{"formula": "Bi2Sb2Te3", "sg": "R-3m", "xc": "r2SCAN+rVV10", "elastic constant (C11) [GPa]": 78.2, "elastic constant (C12) [GPa]": 22.4, "elastic constant (C13) [GPa]": 24.9, "elastic constant (C33) [GPa]": 37.3, "elastic constant (C44) [GPa]": 27.3, "elastic constant (C14) [GPa]": 15.4}
{"formula": "RbTaV2O8", "sg": "Pnma", "xc": "r²SCAN", "elastic constant (C44) [GPa]": 11.2, "elastic constant (C55) [GPa]": 24.2, "elastic constant (C66) [GPa]": 8.3}
{"formula": "Hf2CoIr", "sg": "Fm-3m", "xc": "r²SCAN", "elastic constant (C11) [GPa]": 264, "elastic constant (C12) [GPa]": 145, "elastic constant (C44) [GPa]": 83.2}
{"formula": "Sc5SbSe5", "sg": "C2/m", "xc": "r²SCAN", "elastic constant (C44) [GPa]": 34.0, "elastic constant (C55) [GPa]": 55.7, "elastic constant (C66) [GPa]": 34.7, "elastic constant (C15) [GPa]": -11.7, "elastic constant (C25) [GPa]": 1.1, "elastic constant (C35) [GPa]": 17.2}